compound; case; functional; remark; energy of the transition state less that on the clean surface, both relative to the gas [eV]
reaction Ru(cymene)(chd)* + O* → Ru(cyclo[C(C(CH3)2)CHCHC(CH3)CHCH])(chd)* + OH* on Ru(0001) precovered with 5.0 O per nm²; 1.59 nm² cell, chd: 1,3-cyclohexadiene, cymene: p-cymene; optB88-vdW//rev-vdW-DF2; "the same calculation in rev-vdW-DF2 missed its lab check on clean surfaces' barriers; the clean surface's cell may differ in width"; 1.04
CH3OH(ads) → CH2OH(ads) + H(ads) on acetylacetonate-covered Rh(211) (1.7 ligands/nm²); 1.78 nm² cell, acac: acetylacetonate; optB88-vdW//rev-vdW-DF2; "the same calculation in rev-vdW-DF2 missed its lab check on clean surfaces' barriers; the barrier may be too high, as the path starts above the reactants' lowest state; the clean surface's cell may differ in width"; -0.02
reaction Mo(PhEt)2* → Mo(cyclo[C(CHCH3)CHCHCHCHCH])(PhEt)* + H* on Mo(321) precovered with 9.0 NH per nm²; 1.67 nm² cell, PhEt: ethylbenzene; rev-vdW-DF2; "this method missed its lab check on clean surfaces' barriers; the layer rearranges into a higher form than its reference, and a lower one may exist; the search may have missed a lower arrangement of the layer; it binds differently on the clean surface"; 6.03
reaction Ir(EtCp)(chd)* → Ir(chd)* + (EtCp)* on Ir(211) precovered with 1.6 (EtCp) per nm²; 1.82 nm² cell, chd: 1,3-cyclohexadiene; optB88-vdW//rev-vdW-DF2; "the same calculation in rev-vdW-DF2 missed its lab check on clean surfaces' barriers; the barrier may be far too high, as the path may not begin at the reactant's lowest pose; it binds differently on the clean surface"; 2.68